| Crystal | Symmetry | Case | Theory | Result |
|---|---|---|---|---|
| Ca2MgTeS2 | Immm | - | DSH | median optical transition energy E_med 7.163 eV |
| Ba₃S₅Si | P4̄3m, cubic | - | TASK | median optical transition energy E_med 8.225 eV |
| AlBaHSi | P3m1, trigonal | - | HLE17 | median optical transition energy E_med 3.263 eV |
| Hf₃In₄O₁₂ | P1, triclinic | - | MVS | median optical transition energy E_med 9.645 eV |
| CdAl4P4S | Cm | - | r²SCAN0 | median optical transition energy E_med 6.719 eV |
| OSSn | P2₁3, cubic | - | WC | median optical transition energy E_med 3.588 eV |
| Ca6PtO8 | Fm-3m | neutral O interstitial, 30-atom cell | PBEsol | median optical transition energy E_med 7.715 eV |
| MoO₅Pb₂ | I4mm, tetragonal | - | ωB97X | median optical transition energy E_med 12.52 eV |
| BaIn₄O₈Sr | Pm, monoclinic | - | evGW0@PBEsol | median optical transition energy E_med 9.777 eV |
| Rb10CuAuO4Te2 | I4/mmm | - | RS-DDH | median optical transition energy E_med 8.343 eV |
| Be₃Ge₄MgP₈ | C2, monoclinic | - | HSE06 | median optical transition energy E_med 5.580 eV; ΔH_mix relative to MgGeP₂ (I4̄2d) and BeGeP₂ (I4̄2d) 41.27 meV atom⁻¹ |
| Ca₄GeS₃Te₂ | C2, monoclinic | - | HSE06 | median optical transition energy E_med 5.687 eV; ΔH_mix relative to Ca₄GeS₅ (I4) and Ca₄GeTe₅ (I4) 62.40 meV atom⁻¹ |
| SiSbTe3 | R-3 | - | r²SCAN+D3(BJ) | median optical transition energy E_med 2.682 eV |
| O₆Se₂Ti | P2₁/c, monoclinic | - | PBE0-1/3 | median optical transition energy E_med 9.740 eV |
| Ca4GeTe5 | I4/mmm | - | PBEsol | median optical transition energy E_med 3.359 eV |
| Mg2AgGaSe3S | Cm | - | HSE06 | median optical transition energy E_med 7.017 eV; ΔH_mix relative to Mg₂AgGaS₄ (I4̄2m) and Mg₂AgGaSe₄ (I4̄2m) 3.433 meV atom⁻¹ |
| Ca2AgAu3Si2S8 | P2 | - | HSE06 | median optical transition energy E_med 6.633 eV |
| FeSi-type OsSi | - | - | WC | median optical transition energy E_med 2.984 eV |
| alpha-O₃W | P4/nmm, tetragonal | - | HLE17 | median optical transition energy E_med 4.234 eV |
| H₂SSe₃V₂ | Pm, monoclinic | - | HSE06+BSE | median optical transition energy E_med 3.469 eV |
| GeO₁₄Sc₄Si₃ | R3̄m, rhombohedral | - | HSE06 | median optical transition energy E_med 11.29 eV |
| Mo₃S₄Se₄W | Pm, monoclinic | - | r²SCAN+D3(BJ) | median optical transition energy E_med 4.052 eV; ΔH_mix relative to WSSe (Pnnm) and MoSSe (Pnnm) -1.128 meV atom⁻¹ |
| Al₂Rb₂S₃Se | P1, triclinic | - | TASK | median optical transition energy E_med 9.181 eV |
| AlNOZn | Pca2₁, orthorhombic | - | r2SCAN | median optical transition energy E_med 9.493 eV |
| BaO₈Sr₃ | Pmm2, orthorhombic | - | DD-RSH-CAM | median optical transition energy E_med 14.04 eV |
| scheelite-type O₄TaY | - | - | PBEsol | median optical transition energy E_med 8.474 eV |
| Cd2Hg2Mg5ZnSe10 | Pm | - | r²SCAN50 | median optical transition energy E_med 8.693 eV |
| GeOs₂Si | P2₁, monoclinic | - | r2SCAN | median optical transition energy E_med 3.123 eV; ΔH_mix relative to OsGe (P213) and OsSi (P213) 12.85 meV atom⁻¹ |
| AlBr₄Cu | C2, monoclinic | - | evGW0@r²SCAN | median optical transition energy E_med 10.12 eV |
| C₅GeSiSn | I4̄, tetragonal | - | HSE06 | median optical transition energy E_med 7.812 eV; ΔH_mix relative to SnGe₆Si (I4̄) and SnC₆Si (I4̄) 48.96 meV atom⁻¹ |
| Hg₂S₂SeSn₄Te₃ | Pm, monoclinic | - | PBE0-1/3 | median optical transition energy E_med 3.639 eV |
| CsRbCa2As2 | P4mm | - | r²SCAN-L | median optical transition energy E_med 3.916 eV |